r²SCAN+SOC run on intermetallic Ba2Y2Li3Ag [I4mm, no. 107] finished: ΔE_f = 0.03 eV/atom
PBEsol run on intermetallic CoNi2Ga [P4/mmm, no. 123], -2% uniaxial deformation along [001] (remark: without LO-TO splitting) finished: highest Γ-point phonon frequency = 286 cm⁻¹
EV93 run on MoVC2 [P63/mmc] finished: calculated VBM–CBM gap = 0.00 eV
SG4 run on Tl2LiIrCl6 [I4/m] finished: orientationally averaged effective hole mass (harmonic average) = 1.724 m_e
PET-OMat-S (machine-learned potential) run on LiCdPTe4 [I-4, no. 82], -0.8% uniaxial deformation along [110] (remark: without LO-TO splitting) finished: highest Γ-point phonon frequency = 340 cm⁻¹
GFN1-xTB (tight binding) run on In6P5As [Pmm2] finished: mean atomic volume = 26.8 A^3/atom
r2SCAN run on lead magnesium tin sulfide Pb2MgSn2S5 [R-3m, no. 166] finished: ΔE_f = -0.73 eV/atom
PBEsol run on chalcopyrite BeSiN2 [I-42d], -1% biaxial strain in the (110) plane finished: strain energy per atom = 3.114 meV/atom, ⟨σ_∥⟩ (tension positive) = -5.874 GPa